According to ωB97M-V//ωB97X-D3(BJ), gaseous RuF(NH2) (name: amidofluororuthenium) has a Ru 5s share of the extra electron's orbital in the relaxed anion of 52 %, a Ru 4d share of the extra electron's orbital in the relaxed anion of 42 % and a root-mean-square radius of the extra electron's orbital in the relaxed anion of 1.8 Å.